First-principles data

orthorhombic TiTaGe2Si2(110) surface (space group F222), 6.3 Å film by PBEsol => ⟨d_NN⟩ 2.463 Å, distance between the top and bottom atomic planes of the slab 5.972 Å, closest atom–atom distance 2.421 Å